Calculated properties

AlNO4 (space group P2_1, no. 4)
functional: r2SCAN
remark: doubtful
hole mass (harmonic mean over directions): 3.536 m_e

Br3Cs2FH2 (space group Fmm2, no. 42)
functional: LDA
remark: doubtful
hole mass (harmonic mean over directions): 0.862 m_e

HfO4Zn2 (space group Fd-3m, no. 227)
functional: PBEsol
remark: doubtful
hole mass (harmonic mean over directions): 1.662 m_e

GePb2SeTe2 (space group Imm2, no. 44)
functional: PBEsol
remark: doubtful
hole mass (harmonic mean over directions): 0.112 m_e

Br3Cl3Cs2Zr (space group P1, no. 1)
functional: PBEsol
remark: doubtful
hole mass (harmonic mean over directions): 1.607 m_e

BaO6Ta2 (space group P-31m, no. 162)
functional: LDA
hole mass (harmonic mean over directions): 1.069 m_e

GeO12Si2SnSr4 (space group P1, no. 1)
functional: PBEsol
hole mass (harmonic mean over directions): 3.266 m_e
shear modulus (Hill average): 34.04 GPa
Young's modulus (Hill average): 86.77 GPa
highest zone-centre vibration of the computed cell: 979.5 cm⁻¹
energy of mixing from Sr2SiGeO6 and Sr2SnSiO6 in the P21 structure: 2.103 meV/atom
Poisson's ratio (Hill average): 0.275

O6SbScSr2 (space group R-3, no. 148)
functional: r²SCAN+D3(BJ)-ATM
hole mass (harmonic mean over directions): 2.175 m_e